Computed values

r2SCAN ΔSCF on r2SCAN+rVV10 geometries run on α-cristobalite SiO2(101) slab terminated by 2.4 Me3SiO and 2.4 OH groups per nm² of surface, surface Si atom (bonded to 3 O, and to O of the adsorbate; 3.8 Å below the adsorbate-free surface's top heavy atom) beside adsorbed atomic O, adsorbed at a surface density of 0.61 × 10¹⁴ per cm² (remark: its lab check passed, but had no case like this; one of several forms of this termination; at best metastable, as a reacted form is lower; a bond of the surface opens) finished: BE(Si 2p3/2) relative to E_vac of the surface prior to adsorption (single-line experimental calibration) = 107.83 eV, Si 2p3/2 CLS relative to the substrate component = -0.01 eV, Si 2p3/2 initial-state shift vs. the substrate line = 0.02 eV, screening component of the substrate-referenced silicon 2p3/2 binding-energy shift = -0.03 eV
r2SCAN+rVV10//rev-vdW-DF2 run on IrF6 adsorbed on Ir(111) precovered with 15.5 Zn per nm², 1.03 nm² cell (remark: the same calculation in rev-vdW-DF2 missed its lab check on clean surfaces; it binds differently on the clean surface) finished: coverage-induced change in adsorption energy from the clean surface (positive if weaker) = -1.52 eV
transition-state theory on HSE06-D3(BJ)//r2SCAN+rVV10 run on β-Si3N4(0001) with mixed OH/NH termination (6.0 and 6.0 groups per nm², respectively), reaction N-H* + butanal → N-(butanal·H)*, cell footprint 1.50 nm², gas pressure set to 10 Pa (remark: r2SCAN+rVV10 missed its lab check on sticking probabilities; a lower path may exist; the product can fall back, so it assumes a further step that takes 1 s; the slab has a lower form; with estimated vibrations) finished: log10 of the site-normalized net reaction rate in s⁻¹ at 150 °C, with competing channels neglected = -25.3, log10 of the site-normalized net reaction rate in s⁻¹ at 250 °C, with competing channels neglected = -23.3, log10 of the site-normalized net reaction rate in s⁻¹ at 350 °C, with competing channels neglected = -21.9, log10 of the site-normalized net reaction rate in s⁻¹ at 450 °C, with competing channels neglected = -20.8
B3LYP-D4/C-PCM with no outer waters run on [MoO2(H2PO4)(OH)(H2O)2] dissolved in water, distorted octahedral, singlet, ligand bound by 1 phosphoryl O, protonated at phosphoryl O ×2; ligand, in any protonation state: phosphate finished: length of the O–H bond to the most positive H atom = 0.973 angstrom, ZPVE = 285.3 kJ/mol, CN_Mo = 6
r2SCAN run on amorphous InGaZnO4 of low density (5.24 g/cm³), O atom (bonded to 1 In, 1 Ga and 1 Zn; 3.79 Å from the defect) at interstitial H (charge -1; as H on metal; nearest metals In at 1.8 Å, In at 1.9 Å, Zn at 2.8 Å, Zn at 3.0 Å and Zn at 3.3 Å) (remark: not checked against measurements; a learned potential made the glass; usually not the lowest form at this charge; includes a lasting rearrangement of the glass; without the cell's charged background, about 0.2 eV higher per unit of positive charge; with the core hole its sign may differ) finished: initial-state oxygen 1s core-electron binding energy minus its mean value in the film without defects = -0.47 eV, initial-state ΔBE(O 1s) vs. the same atom without the defect = -0.07 eV
r2SCAN on r2SCAN+rVV10 geometries run on gaseous tetraisopropoxotitanium (Ti(OiPr)4), C atom (bonded to 3 H and C; one of 8 alike), isolated molecule finished: atoms-in-molecules (AIM) charge on C in the ground state = 0.03 e, Bader charge on core-ionised C, counting the hole's positive charge = -1.11 e, initial-state C 1s CLS range over like atoms (max − min) = 0.27 eV
binary-encounter-Bethe (BEB) theory on Hartree-Fock orbitals with an ωB97M-V threshold run on gaseous AsH2(OiPr), name: isopropoxyarsine (remark: not checked against measurements) finished: ionization rate constant K_iz for Maxwellian electrons at T_e = 2 eV = 2.6e-16 m³/s, ionization rate constant K_iz for Maxwellian electrons at T_e = 3 eV = 2.3e-15 m³/s, ionization rate constant K_iz for Maxwellian electrons at T_e = 5 eV = 1.6e-14 m³/s, ionization rate constant K_iz for Maxwellian electrons at T_e = 10 eV = 8.9e-14 m³/s
PBE0-D3(BJ)//ωB97X-D3(BJ) run on dissociative ionization of gaseous C2F3 by electron impact to give CF2 + CF⁺ + 2 e⁻, parent molecule: trifluorovinyl radical (remark: not checked against measurements) finished: 0 K thermochemical threshold energy = 12.57 eV
r2SCAN with semicore states run on a-In-Zn-O (cation ratio In:Zn = 1:1), Zn atom (bonded to 4 O at 1.93 to 2.06 Å), non-defective cell, melt-quench realization 4 (remark: such values missed their lab check; a learned potential made the glass) finished: ⁶⁷Zn quadrupolar coupling constant C_Q = 26.6 MHz
LAK run on Rh2Ga9 (Pc), r2SCAN-optimized geometry with lattice parameters b < a < c finished: v_F (Fermi-surface average) = 5.61 ×10⁵ m/s
transition-state theory on r2SCAN+rVV10 run on GaN(000-1) with adsorbed H, reaction Ga(CH3)3(g) + H* → Ga(CH3)2* + CH4(g) (exchange with a surface group; the molecule's C atom bonds to the surface group's H atom, and the rest of the molecule stays on the surface) at a surface N atom, 0.75 ML H coverage, 1.05 nm² surface cell (remark: not checked against measurements) finished: log10 of the reaction rate per free site in s⁻¹ from the gas at 1 Torr and 700 °C = 1.6, log10 of the reaction rate per free site in s⁻¹ from the gas at 1 Torr and 900 °C = 1.4, log10 of the reaction rate per free site in s⁻¹ from the gas at 1 Torr and 1100 °C = 1.3, log10 of the surface reaction rate constant in s⁻¹, starting from the adsorbed state, at 700 °C = 6.9, log10 of the surface reaction rate constant in s⁻¹, starting from the adsorbed state, at 900 °C = 8.1, log10 of the surface reaction rate constant in s⁻¹, starting from the adsorbed state, at 1100 °C = 9.0
r2SCAN+rVV10 run on baddeleyite-type (P21/c) Hf0.75Zr0.25O2 with 4.69% of O sites left empty and no charge compensation of the vacancies, fully relaxed, single Hf24Zr8O61 SQS (remark: not checked against measurements) finished: ΔE vs. Pca2_1 = -30.9 meV per formula unit
r2SCAN run on monoclinic HfO2, point defect Cd_{Hf} finished: net atomic charge of Cd from Bader analysis, defect charge state 0 = 1.37 e, net atomic charge of Cd from Bader analysis, defect charge state -2 = 1.37 e
HSE06 run on O-for-P substitution in suspended monolayer black phosphorus (remark: such sites, shapes and spins missed their lab check) finished: total spin magnetisation (q = +1) = 0.0 μ_B, d_NN(O–P), q = +1 = 1.61 angstrom, Bader charge of O for the defect in charge state +1 = -1.53 e, total spin magnetisation (q = 0) = 1 μ_B, d_NN(O–P), q = 0 = 1.67 angstrom, Bader charge of O for the defect in charge state 0 = -1.55 e
ωB97M-V//ωB97X-D3(BJ) run on dissociative electron capture by gaseous IrFCl to give IrF⁻ and atomic chlorine (remark: not checked against measurements) finished: 0 K thermochemical threshold energy = 2.45 eV
r2SCAN+rVV10 run on H2O on a Ge(100)-(2×1) slab whose dimers each hold one SH and one H, with all SH on the same side of the row, non-dissociative adsorption, θ = 0.78 nm⁻² finished: deformation energy of the surface = 0.05 eV, adsorbate distortion energy = 0.01 eV, interaction energy of the deformed adsorbate and surface = -0.53 eV, ΔE_c,nl on adsorption (nonlocal dispersion term) = -0.12 eV, adsorption ΔZPE = 0.07 eV, highest harmonic wavenumber of the adsorbate = 3817 cm-1
harmonic transition-state theory on rev-vdW-DF2 run on decomposition of adsorbed SiOC(CH3)(CHC(CH3)(O)) to adsorbed acetylacetonate and adsorbed atomic silicon on the (10-11) surface of ruthenium, acac: acetylacetonate (remark: this method missed its lab check on barriers) finished: log10 of the forward rate constant in s⁻¹ at 200 °C = 2.9, log10 of the forward rate constant in s⁻¹ at 300 °C = 4.8, log10 of the forward rate constant in s⁻¹ at 400 °C = 6.1, log10 of the site-normalized backward rate constant in s⁻¹ at unit coverages, 300 °C = 0.6
r2SCAN run on a-In–Ga–Zn–O with cation ratio In:Ga:Zn = 2:3:1, Ga atom (bonded to 4 O; 3.59 Å from the defect) at interstitial H (charge -1; as H on metal; nearest metals Ga at 1.6 Å, In at 2.2 Å, Ga at 3.0 Å, Zn at 3.0 Å and Ga at 3.3 Å) (remark: such values missed their lab check; a learned potential made the glass; usually not the lowest form at this charge; includes a lasting rearrangement of the glass) finished: nuclear quadrupole coupling constant C_Q of ⁷¹Ga = -7.6 MHz, η_Q = 0.19
ωB97X-D3(BJ) run on gaseous GeMe(OMe)⁺, doublet, cation of: methoxo(methyl)germanium finished: q_Hirshfeld(Ge) = 0.76 e, Hirshfeld charge of the methyl ligand = 0.19 e, charge on the MeO ligand from Hirshfeld population analysis = 0.05 e, Hirshfeld atomic spin population of germanium = 0.57, Hirshfeld spin on the Me ligand = 0.28, Hirshfeld spin pop. on OMe = 0.16
r2SCAN run on a-Ga-Zn-O (cation ratio Ga:Zn = 1:2), Ga atom (bonded to 4 O; 3.76 Å from the defect) at an O vacancy (charge +2; the missing O was bonded to 1 Ga and 2 Zn; nearest metals Zn at 2.1 Å, Ga at 2.5 Å, Zn at 2.5 Å, Ga at 2.6 Å and Ga at 3.7 Å) (remark: not checked against measurements; a learned potential made the glass; without the cell's charged background, about 0.2 eV higher per unit of positive charge; with the core hole its sign may differ) finished: initial-state gallium 1s core-electron binding energy minus its mean value in the film without defects = -0.06 eV, initial-state ΔBE(Ga 1s) vs. the same atom without the defect = -0.10 eV
ωB97M-V/SMD//B3LYP-D4 run on first transition state in the aqueous cleavage of the Si-F bond of Si(OSiH3)3-F (a cluster model of fluorinated SiO2) by HO2⁻ (keeping its O-O bond), 3 further explicit waters, etchant at 1 mol/L, associative path; at this point: Si-O forms (remark: the vibrations don't confirm a saddle) finished: Wiberg bond index (WBI) for the Si-F bond to the departing group = 0.59, net atomic charge of the silicon centre from intrinsic atomic orbitals = 1.97 e, IAO charge q(F) of the leaving atom = -0.60 e, Wiberg bond index of the forming Si–O bond = 0.10
r2SCAN with HSE06 band edges run on tetragonal BaTiO3 (P4mm), point defect P_{O}, lattice site of multiplicity 1 and Wyckoff letter b, bonded to 2 Ti, bond lengths averaging 2.05 Å (remark: the perfect host is probably unstable at 0 K; the host's gap is unsure; this method missed its lab check) finished: (1−/3+) charge transition level above the VBM = 2.48 eV, (1−/3+) charge transition level below the CBM = 0.83 eV
LAK on r2SCAN geometries run on a-In–Ga–Zn–O with cation ratio In:Ga:Zn = 2:1:2, Zn atom (bonded to 5 O; to 4 O without the defect; 3.10 Å from the defect) at an O vacancy holding two H (charge +2; as one H on metal and a hydroxyl; the missing O was bonded to 1 In, 1 Ga and 2 Zn; nearest metals Zn at 1.8 Å, Zn at 2.0 Å, Ga at 2.2 Å, In at 2.9 Å and Zn at 3.3 Å) (remark: such values missed their lab check; a learned potential made the glass) finished: ⁶⁷Zn quadrupolar coupling constant C_Q = 26.0 MHz
RPBE-D3//r2SCAN+rVV10 run on NiCp2 adsorbed on fluorinated α-Al2O3(0001), with 15.3 bridging F per nm², non-dissociative adsorption, θ = 0.73 nm⁻² (remark: not checked against measurements) finished: binding energy to the surface (negative if bound) = -0.42 eV